Calculated properties

According to rev-vdW-DF2, F out-diffusion at the Cu(111) surface (the most weakly bound atom of an adsorbed layer of 5.9 F atoms/nm² (3 per cell), with the others left on the surface, from its most stable site up to 2.15 Å deep to that on the surface) (remark: not checked against measurements; a host atom moved far off its site; metastable, as a structure with another adatom moved lies lower; a lower route may have been missed; rough, as the saddle is mainly a motion of other atoms; the saddle leads to a state with another adatom moved) has a zero-point correction to the barrier of -0.01 eV and a rate prefactor (300 °C) of 3.5e+12 s⁻¹.